Calculated properties

MnFe2Pt2Ni5 (P4mm) (-1.2% uniaxial strain along [001]) was studied in PBEsol, where its lattice constant a equals 2.629 Å, its lattice constant c equals 17.13 Å, its density equals 11.92 g/cm³, its mean distance to the nearest neighbour equals 2.494 Å, its shortest distance from Fe to its first shell of neighbours equals 2.451 Å and its longest distance from Fe to its first shell of neighbours equals 2.629 Å.

Within r2SCAN, WTiSn2Se8 (C2/m) is found to have a mean distance from the Se site to its 3 nearest neighbours of 2.656 Å.

BaHfP2 (R-3m, no. 166) was studied in PET-MAD-S 1.6 (machine-learned potential), where its volume equals 24.5 Å³/atom.

Within HSE06, MgSiSr (Pnma, no. 62) (-1% uniaxial strain parallel to [100]) is found to have a volume of 25.1 Å³/atom.